First-principles data

| formula | case | functional | remark | result |
|---|---|---|---|---|
| H-covered Si(001)-2×1 with rebonded SB steps | reaction Ge2H6(g) + H* → GeH3* + GeH4(g) (exchange with a surface group; the molecule's Ge atom gives one of its own H atoms to the leaving group, and takes the surface's) at a surface Si atom that is rebonded to a step, 4.73 nm² cell | RPBE//r2SCAN+rVV10 | not checked against measurements | adsorption energy before reaction (negative if bound) 0.26 eV; overall reaction energy, from separated reactants to separated products 0.02 eV; energy of reaction from isolated reactants to adsorbed products, before any product desorbs 0.16 eV; desorption energy E_des (gaseous product) -0.14 eV |
| hydroxylated wurtzite ZnO(0001) (5.6 bridging OH nm⁻²) | reaction O-GaMe2* + H2O → O-GaMe(OH)* + CH4 (co-reactant's ligand exchange; following O-H* + GaMe3 → O-GaMe2* + CH4; the grafted Ga is bonded to one O and one OH of the surface), 1.08 nm² slab cell | r2SCAN+rVV10 | not checked against measurements; the polar slab has an unscreened field | adsorption energy before reaction (negative if bound) -1.26 eV; overall reaction energy, from separated reactants to separated products -1.32 eV; reaction energy ΔE, separated reactants → separated products, at the most favorable site found -1.46 eV; energy of reaction from isolated reactants to adsorbed products, before any product desorbs -1.61 eV; desorption energy E_des (gaseous product) 0.29 eV |
| β-Si₃N₄(0001) terminated with 6.0 NH₂ and 6.0 NH groups per nm² | reaction Hf-N-H* + SiH2I2 → Hf-N-SiH2I* + HI (next cycle's ligand exchange; following N-H* + HfCl4 → N-HfCl3* + HCl and then N-HfCl3* + NH3 → N-HfCl2(NH2)* + HCl and then N-HfCl2(NH2)* + NH3 → N-HfCl(NH2)2* + HCl and then N-HfCl(NH2)2* + NH3 → N-Hf(NH2)3* + HCl; the grafted Hf is bonded to one N and two NH2 of the surface), 1.50 nm² slab cell | RPBE//r2SCAN+rVV10 | not checked against measurements | adsorption energy before reaction (negative if bound) -0.68 eV; overall reaction energy, from separated reactants to separated products 0.16 eV; energy of reaction from isolated reactants to adsorbed products, before any product desorbs -1.19 eV; desorption energy E_des (gaseous product) 1.35 eV |
| Ge(100)(2×1)-Cl, one Cl atop each dimer atom | etch step (*Ge)2(*GeCl)GeCl + HCl(g) → (*Ge)(*GeCl)GeCl2 + *GeH (HCl breaking the Ge-Ge back bond), lateral cell area of 1.28 nm² | RPBE//r2SCAN+rVV10 | not checked against measurements | adsorption energy before reaction (negative if bound) 0.07 eV; reaction energy referenced to the separated reactants 1.07 eV |
| SiO₂(101) surface (α-cristobalite) bearing 4.9 OH/nm² as single silanols | reaction O-SiMe3* + MoO2Cl2 → O-MoO2Cl* + SiMe3Cl (inhibitor's displacement; following O-H* + SiMe3(NMe2) → O-SiMe3* + HNMe2; the grafted Si is bonded to one O of the surface), 1.63 nm² slab cell | RPBE//r2SCAN+rVV10 | not checked against measurements | adsorption energy before reaction (negative if bound) 0.35 eV; overall reaction energy, from separated reactants to separated products 0.18 eV; energy of reaction from isolated reactants to adsorbed products, before any product desorbs 0.68 eV; desorption energy E_des (gaseous product) -0.50 eV |
| (0001)-oriented α-Al₂O₃ with a hydroxylated surface, 15.3 bridge-bonded OH per nm² | reaction O-AlMeCl* + H2O → O-AlCl(OH)* + CH4 (co-reactant's ligand exchange; following O-H* + AlMe2Cl → O-AlMeCl* + CH4; the grafted Al is bonded to one O and two OH of the surface), 1.37 nm² slab cell | r2SCAN+rVV10 | not checked against measurements | adsorption energy before reaction (negative if bound) -0.68 eV; overall reaction energy, from separated reactants to separated products -1.91 eV; energy of reaction from isolated reactants to adsorbed products, before any product desorbs -2.10 eV; desorption energy E_des (gaseous product) 0.20 eV |
| clean MgO(100) | etch step *Mg + *OH + HF(g) → *Mg-F + H2O(g) (HF turning OH into H2O; once the site has reacted with 1 HF), periodic slab with a lateral area of 1.41 nm² | r2SCAN+rVV10 | not checked against measurements | reactant adsorption energy (negative if bound) -1.33 eV; energy of the separated products relative to the separated reactants -0.34 eV |
| 4H-SiC(0001) with all other sites capped by H | reaction C2H2(g) → C2H2* (addition to dangling bonds; one C atom bonds to the bare site) at a bare Si atom, H on an adjacent Si, 0.98 nm² surface cell | ωB97M-V//r2SCAN+rVV10 | not checked against measurements | adsorption energy before reaction (negative if bound) -0.19 eV; energy of reaction, from isolated reactants to product -1.30 eV |
| La₂O₃ (0001) (hexagonal, hydroxylated, 10.0 OH/nm²) | reaction O-Hf(NMe2)3* + H2O → O-Hf(NMe2)2(OH)* + HNMe2 (co-reactant's ligand exchange; following O-H* + Hf(NMe2)4 → O-Hf(NMe2)3* + HNMe2; the grafted Hf is bonded to one O and two OH of the surface), 1.20 nm² slab cell | HSE06-D3(BJ)//r2SCAN+rVV10 | not checked against measurements | adsorption energy before reaction (negative if bound) -0.88 eV; overall reaction energy, from separated reactants to separated products -0.63 eV; energy of reaction from isolated reactants to adsorbed products, before any product desorbs -0.66 eV; desorption energy E_des (gaseous product) 0.03 eV |
| otherwise hydrogen-terminated Si(001) 2x1 surface | reaction B2H6(g) → BH3* + BH3(g) (dissociative adsorption; one BH3 stays on the Si atom) at the two atoms of one dimer (bare Si and bare Ge), 2.36 nm² slab cell | ωB97M-V//r2SCAN+rVV10 | not checked against measurements | adsorption energy before reaction (negative if bound) -0.43 eV; overall reaction energy, from separated reactants to separated products 0.60 eV; reaction energy ΔE, separated reactants → separated products, at the most favorable site found 0.02 eV |
| F-terminated m-HfO₂(-111) (18.3 F nm⁻²) | ligand transfer F* + Si(CH3)4 → CH3* + SiF(CH3)3, which hands CH3 to a top Hf atom (originally bonded to 5 F and 3 O), lateral cell area of 1.31 nm² | rev-vdW-DF2//r2SCAN+rVV10 | not checked against measurements; the starting site has a lower form; the surface is metastable, as it has a lower form | adsorption energy before reaction (negative if bound) -0.30 eV; ΔE (separated reactants → separated products, most stable surface structure found) 0.74 eV |
| clean Si0.75Ge0.25(001)-2×1, strained to the lattice of Si (−1.0%) | reaction Si2H6(g) → Si2H5* + H* (dissociative adsorption; Si2H5 goes to the Ge atom and H to the Si atom) at the two atoms of one dimer (bare Si and bare Ge), 2.36 nm² cell | r2SCAN+rVV10 | not checked against measurements; one random arrangement of the alloy | adsorption energy before reaction (negative if bound) -0.64 eV; energy of reaction, from isolated reactants to product -2.17 eV |
| fluorinated β-Ga2O3(010), with 11.6 F per nm² | ligand transfer F* + Al(CH3)3 → CH3* + AlF(CH3)2, which hands CH3 to a top Ga atom (originally bonded to 3 F and 2 O), 1.37 nm² cell | ωB97M-V//r2SCAN+rVV10 | not checked against measurements; a ligand has nearly transferred in the adsorbed state; the surface is metastable, as it has a lower form | adsorption energy before reaction (negative if bound) -2.32 eV |
| bare GaAs(001)-β2(2×4) | reaction PH2C(CH3)3(g) → PHC(CH3)3* + H* (dissociative adsorption; PHC(CH3)3 goes to the Ga atom and H to the As atom) at a threefold atom at the trench's edge and the dimer atom that it bears (bare Ga and bare As), 2.55 nm² slab cell | rev-vdW-DF2//r2SCAN+rVV10 | not checked against measurements | adsorption energy before reaction (negative if bound) -1.14 eV; energy of reaction, from isolated reactants to product -0.49 eV |
| pristine Cu(110) surface | reaction MoCl5 → MoCl4* + Cl* (dissociative adsorption), 1.08 nm² slab cell | r2SCAN+rVV10 | not checked against measurements | adsorption energy before reaction (negative if bound) -5.22 eV; energy of reaction, from isolated reactants to product -5.73 eV; reaction energy at the most stable site found, from separated reactants to product -5.97 eV |
| clean Si(001)-(2×1) with one subsurface As atom just below the reaction site | reaction PH3(g) → PH2* + H* (dissociative adsorption) at the two atoms of one dimer (bare Si and bare Si), 2.36 nm² slab cell | HSE06-D3(BJ)//r2SCAN+rVV10 | not checked against measurements; its electronic state is in doubt | adsorption energy before reaction (negative if bound) -1.36 eV; energy of reaction, from isolated reactants to product -2.19 eV |
| clean Ge(001)-2×1 | reaction PH3(g) → PH2* + H* (dissociative adsorption; PH2 goes to the Ge atom and H to the Sn atom) at the two atoms of one dimer (bare Ge and bare Sn), 2.56 nm² cell | RPBE//r2SCAN+rVV10 | not checked against measurements | adsorption energy before reaction (negative if bound) -0.42 eV; energy of reaction, from isolated reactants to product -0.46 eV |